[r2SCAN] tetragonal Ni₂DyGe₂ (I4/mmm, No. 139): 5d-projected electron count per Dy site in the occupied bands = 2.2, Dy 5d-band center vs. EF (occupied states) = -2.84 eV, 3d-projected electron count per Ni site in the occupied bands = 8.9, Ni 3d-band center vs. EF (occupied states) = -2.09 eV, 4s-projected electron count per Ge site in the occupied bands = 1.4, Ge 4s-band center vs. EF (occupied states) = -9.43 eV
[r²SCAN+rVV10] tetragonal NaK₂HTe (P4/mmm, No. 123): mean atomic volume = 27.1 Å³ per atom
[r2SCAN] monoclinic GaInZnMg₂ (P2₁/m, No. 11): 4s-projected electron count per Ga site in the occupied bands = 1.6, Ga 4s-band center vs. EF (occupied states) = -6.14 eV, 4p-projected electron count per Ga site in the occupied bands = 3.2, Ga 4p-band center vs. EF (occupied states) = -2.84 eV
[HSE06] monoclinic MoCsF₅ (C2/c, No. 15): maximum absolute site-projected moment within Mo spheres = 1.07 Bohr magnetons
[r2SCAN] PbMgCr2O8 (P-3m1): mean Bader effective charge QB of Pb = 1.60 e, mean Bader effective charge QB of Mg = 1.78 e, mean Bader effective charge QB of Cr = 2.21 e, mean Bader effective charge QB of O = -0.98 e
[r2SCAN] trigonal ScLi₂Rb₃F₉ (P3̄m1, No. 164): saturation magnetization = 0.055 T, spin polarization P at the Fermi energy = -100 %
[r2SCAN] CoNi5 (P-6m2): total magnetic moment per atom = 0.92 μB per atom
[r2SCAN] tetragonal AlPd₂Ti₂Sb (I4̄2d, No. 122): 3d-projected electron count per Ti site in the occupied bands = 2.8, occupied Ti 3d band center relative to the valence band maximum = -1.53 eV, 4d-projected electron count per Pd site in the occupied bands = 9.2, occupied Pd 4d band center relative to the valence band maximum = -4.09 eV, 3p-projected electron count per Al site in the occupied bands = 2.5, occupied Al 3p band center relative to the valence band maximum = -1.95 eV
[r²SCAN+U] rhombohedral MnTi₃V₂P₆O₂₄ (R3, No. 146): Vzz at the Mn nucleus = 2.77 ×10²¹ V/m², EFG asymmetry parameter η at the Mn site = 0.00, magnitude of the Mn quadrupole coupling constant = 22.1 MHz, highest zero-field quadrupole resonance frequency of the Mn nuclei = 6.62 MHz
[r²SCAN+rVV10 shifted to the HSE06 gap] rhombohedral ErDy₃Tl₄S₈ (R3̄m, No. 166) (remark: 4f levels left out): calculated absorption threshold measured from the band-gap energy = 1.28 eV, direct-transition absorption onset at α = 10 × 10⁴ cm⁻¹ = 3.72 eV, optical absorption coefficient for vertical transitions at a wavelength of 589 nm = 0.00 per μm, limiting efficiency of a 0.5-micrometre-thick solar cell based on the direct absorption spectrum = 1.4 %
[r2SCAN] tetragonal PdRhV₂ (P4/mmm, No. 123): small-sphere absorption in water over the 400–700 nm range = 9.6 μm²/μm³, small-sphere absorption in water over the 700–1350 nm range = 3.6 μm²/μm³
[r2SCAN] monoclinic Ga₃PdMg₃ (C2/m, No. 12): elastic stiffness C44 = 35.3 GPa, elastic stiffness C55 = 55.0 GPa, elastic stiffness C66 = 30.7 GPa, elastic stiffness C15 = -0.5 GPa, elastic stiffness C25 = -4.4 GPa, elastic stiffness C35 = 6.4 GPa
[r²SCAN+rVV10] triclinic C₁₇H₂₁N (P1̄, No. 2): first-order pressure coefficient of the electronic gap = -151 meV/GPa, calculated bandgap volume deformation potential αV = 1.60 eV, calculated slope of the minimum direct gap vs. ln(V/V0) = 1.54 eV, hydrostatic bulk modulus = 10.6 GPa
[r2SCAN] monoclinic Ru₂Ag₃LiO₆ (C2/m, No. 12): g(EF) = 0.11 per eV per atom
[r2SCAN] triclinic YBaF₅ (P1̄, No. 2): mean atomic volume = 14.7 Å³ per atom
[r2SCAN] hexagonal In₃Sc₅ (P6₃/mcm, No. 193): reflectance at a wavelength of 450 nm = 40 %, reflectance at a wavelength of 550 nm = 46 %, reflectance at a wavelength of 633 nm = 54 %, reflectance at a wavelength of 650 nm = 57 %